Computed values

Formula  Space group  System  expt.  Functional  Remark  Result
CuRh$_{4}$Hf$_{5}$  P4/mmm  (110) slab, 4.6 Å thick film  -  HSE06  -  theoretical band gap 0.00 eV
FeRu2Sn3  Imma  -  -  PBEsol+DMFT  -  theoretical band gap 0.00 eV
Ga$_{2}$Co$_{3}$V  P4/mmm  (101) slab, 10.4 Å thick film  -  PBEsol  -  theoretical band gap 0.00 eV
TaWSSe3  Cm  Br substituting for Se (site 1 of 6), 1 in 12  -  r²SCAN+D3(BJ)  -  substitutional energy -0.59 eV
4Hb-tantalum diselenide  P6$_{3}$/mmc  Ga on the Ta site (site 2 of 2), 1/12 substitution  -  rVV10  -  density of states within about 0.4 eV of the Fermi energy 0.565 states/eV per atom
AuNi$_{4}$Yb  F-43m  neutral Ni vacancy, 24-atom supercell, elemental reference states  -  PBEsol  -  energy of formation 1.33 eV
AuSrAs  P-6m2  -  -  N12-SX  -  theoretical band gap 0.00 eV
CoYbO$_{3}$  Pnma  (100) slab, 10.8 Å thick film  -  TASK  4f levels left out  conduction band minimum below the vacuum level 4.30 eV
Sb$_{4}$Te$_{3}$  R-3m  -  a = 4.26, c = 41.55 Å (laitakarite type)  r2SCAN  -  lattice parameter along the a axis 4.316 Å; c lattice constant 43.40 Å
CoFe$_{4}$Zr$_{5}$  P4/mmm  (110) slab, 6.6 Å thick film  -  r2SCAN  -  work function Φ 4.13 eV
Ca8Mg2Rh  -  (001) film, about 13 Å thick (on the ordered crystal's own axes), with Li for the outermost Ca  -  HSE06  -  work function Φ 3.02 eV
SnLiBr$_{3}$  P2$_{1}$/m  (010) slab, 4.3 Å thick film  -  MS2  -  conduction band minimum below the vacuum level 2.86 eV
Zn$_{2}$Cu$_{9}$Au$_{3}$Ba$_{6}$As$_{10}$  C2  short dopant–dopant distance  -  PET-MAD-S 1.6 (machine-learned potential)  -  defect–defect interaction energy (negative if attractive) 0.189 eV
CuMgCa  P-62m  -  -  SevenNet-l3i5 (machine-learned potential)  -  E$_{f}$ -0.14 eV per atom
VPdS2  P-6m2  (11-20) surface, 4.6 Å film  -  LDA  doubtful: it includes the strain energy of another functional's geometry  specific surface energy 1.44 J m⁻²
GaAg$_{4}$Au  Amm2  Al on the Ga site, 1/6 substitution  -  PET-MAD-S 1.6 (machine-learned potential)  -  substitutional energy -0.11 eV